Simulation summary

Calculations on the (0001) surface of RhNi3 in P63/mmc (4.1 Å film) with r2SCAN yield a mean nearest-neighbour distance of 2.457 angstrom, a vertical distance between the film's topmost and bottommost nuclei of 2.041 angstrom and a minimum interatomic distance of 2.443 angstrom.
With SCAN+rVV10, we obtain for Cu2CdSiS4 in I-42m, tetragonal a hole conductivity effective mass (directional harmonic mean) of 0.629 m_0.